| Formula | Symmetry | Case | Method | Formation energy [eV] |
|---|---|---|---|---|
| Ti2FePt2CuAl2 | P-4m2 | neutral copper on the iron site (Cu_Fe), 32-atom supercell, elemental reference states | DFT (PBEsol) | 0.10 |
| Hf2Nb2CN3 | P4/mmm | neutral nitrogen vacancy (V_N) (next to 4 Hf and 2 Nb), 32-atom supercell, elemental reference states | DFT (PBEsol) | 2.82 |